First-principles data

With r²SCAN+rVV10, we obtain for the etch step *RuI + *I → RuI2(g) (the Ru is an adatom, and takes I from the terrace) on Ru(0001) with a terrace I coverage of 1.0 nm⁻² (1.01 nm² surface cell) (remark: not checked against measurements; the initial surface has a lower form; the open-shell product is less sure) a ΔEr for forming the separated products of 6.21 eV. With optB88-vdW//rev-vdW-DF2, we obtain for the reaction N2H4* → 2 NH2* on Rh(111) precovered with 1.9 (MeCp) per nm² (surface cell area 1.57 nm²) (remark: not checked against measurements) a ΔEr (each adsorbed species calculated separately) of -1.37 eV. Calculations on the reaction Al(Me-amd)I2* → Al(Me-amd)I* + I* on Al-terminated NiAl(100) (Me-amd: N,N'-dimethylacetamidinate) with rev-vdW-DF2 (remark: this method puts whole depositions too far uphill; a bond is so stretched that an adsorbate may be little more than its pieces) yield a ΔEr (each adsorbed species calculated separately) of -0.28 eV. Calculations on the reaction SiH4* → SiH3* + H* on Ir(211) precovered with 1.6 acac per nm² (1.82 nm² cell, acac: acetylacetonate) with rev-vdW-DF2 (remark: not checked against measurements; the layer rearranges into a lower form than its reference; it may split as it lands; a bond is so stretched that an adsorbate may be little more than its pieces; the layer rearranges into a higher form than its reference, and a lower one may exist; an adsorbed state may be short-lived; the layer has a lower arrangement that the search missed; the search may have missed a lower arrangement of the layer) yield a ΔEr (each adsorbed species calculated separately) of -2.63 eV.